{"formula": "bare wurtzite ZnO(10-10)", "case": "ordered monolayer of the thiol C12H23F3S (R-SH → RS* + H*, R = 12,12,12-trifluorododecyl, H* on a surface anion)", "xc": "optB88-vdW on rev-vdW-DF2 geometries", "remark": "not checked against measurements; a small difference, which magnifies errors", "reaction energy per added molecule (on going from 2.39 to 2.98 per nm², negative if favourable) [eV]": -3.7, "reaction energy per added molecule (on going from 2.98 to 3.98 per nm², negative if favourable) [eV]": -3.1}